Simulation summary

Nb3Se4 [P63/m, no. 176], substitutional lithium impurity at the niobium site (LiNb), 1 in 12 / DFT (PBEsol) / substitutional energy 0.26 eV
copper(II) niobate, (100) slab, about 11 Å thick (on the ordered crystal's own axes), with Se for the outermost O / DFT (PBEsol) / electronic density of states near the Fermi level (within about 0.2 eV) 0.185 states/eV per atom / spin polarization near E_F -31.00 %
RbAu3Si [R3, no. 146], substitutional lead impurity at the silicon site (PbSi), 1 in 7 / optB88-vdW (remark: doubtful: it includes the strain energy of another functional's geometry) / substitutional energy 0.72 eV
Fe4Ni5(010) surface [Immm, no. 71], 4.4 Å film / DFT (PBEsol) / electronic density of states near the Fermi level (within about 0.2 eV) 1.354 states/eV per atom / spin polarization near E_F -73.03 % / largest on-site spin moment 2.916 μ_B
YScAlN3 [Cm, no. 8] / GW (G0W0 from r2SCAN) / calculated E_gap 1.51 eV
Pd2In [C2/m] / hybrid DFT (HSE06) / electronic density of states near the Fermi level (within about 0.2 eV) 0.227 states/eV per atom
Ba5BiAs2 [I4/mcm], neutral Ba vacancy (4-fold site), 32-atom cell, from the pure elements / DFT (r2SCAN) / defect formation enthalpy ΔH_f 0.84 eV
SrTa3O6 [R3m], W substituting for Ta, 1 in 15 / vdW-DF-cx / electronic density of states near the Fermi level (within about 0.4 eV) 0.390 states/eV per atom
Ti5Ta5Si6 [Amm2, no. 38], neutral titanium-on-tantalum antisite defect (TiTa) (next to 5 Si, 4 Ta and 6 Ti), 32-atom cell / DFT (r2SCAN) / electronic density of states near the Fermi level (within about 0.4 eV) 0.679 states/eV per atom
YScPt [P31m, no. 157], substitutional hafnium impurity at the yttrium site (HfY), 1 in 9 / PET-OMAD-S (machine-learned potential) / substitutional energy 0.53 eV
Pd9Au2Zn [P4/mmm, no. 123] / DFT (r2SCAN) / electronic density of states near the Fermi level (within about 0.4 eV) 0.975 states/eV per atom
Nb8Sn [I4/mmm, no. 139] / DFT (r2SCAN) / heat of formation -0.05 eV/atom
Ga4N3As(010) surface [Cm, no. 8], 8.4 Å film / hybrid DFT (HSE06) / electron affinity χ 3.93 eV
RuCo4Ni3 [Pmm2, no. 25] / DFT (PBEsol) (remark: without LO-TO splitting) / highest phonon wavenumber at q = 0 (without LO–TO splitting) 281 cm⁻¹
VS2N3Cl2 [P-1, no. 2], neutral nitrogen monovacancy (v(N)) (next to 2 S), 32-atom cell / DFT (r2SCAN) / calculated widest DOS gap near the Fermi level E_F 0.690 eV / calculated E_LUMO − E_HOMO 0.690 eV
HfTaGe(001) surface [P4/nmm, no. 129], 7.4 Å film / r2SCAN+SOC / calculated E_gap 0.00 eV
InGaS2(010) surface [P21/m, no. 11], 5.5 Å film / DFT (PBEsol) / valence band maximum below the vacuum level 5.10 eV
Ba2Zn3In2 [C2/m], Al substituting for Zn (4-fold site), 1 in 12 / DFT (PBEsol) / substitutional energy -0.02 eV
MgPt4Pd4 [I4/mmm, no. 139] / DFT (PBEsol) / electronic density of states near the Fermi level (within about 0.4 eV) 1.041 states/eV per atom / arithmetic mean of the Voigt and Reuss shear moduli 79.06 GPa / aggregate Young's modulus Y (VRH) 211.2 GPa / elastic stiffness coefficient c11 318.5 GPa / elastic stiffness coefficient c12 131.4 GPa / elastic stiffness coefficient c13 186.6 GPa
CoPdAs6 [C2/m, no. 12], substitutional germanium impurity at the arsenic site (GeAs) (site 3 of 4), 1 in 24 / DFT (PBEsol) / electronic density of states near the Fermi level (within about 0.4 eV) 0.345 states/eV per atom
RuAsP [P2/m, no. 10], substitutional tin impurity at the arsenic site (SnAs), 1 in 8 / OFR2 (remark: doubtful: it includes the strain energy of another functional's geometry) / substitutional energy 1.69 eV
RaCa2Sb2 [P-3m1, no. 164], substitutional tellurium impurity at the antimony site (TeSb), 1 in 12 / TASK / calculated widest DOS gap near the Fermi level E_F 2.364 eV / calculated E_LUMO − E_HOMO 0.000 eV
Sc3PtZn3Si2 [P-62m], (10-10) surface, 16.9 Å film / DFT (r2SCAN) / electronic density of states near the Fermi level (within about 0.2 eV) 0.348 states/eV per atom
TlInF3(110) surface [C2/m, no. 12], 8.4 Å film / DFT (r2SCAN) / valence band maximum below the vacuum level 6.21 eV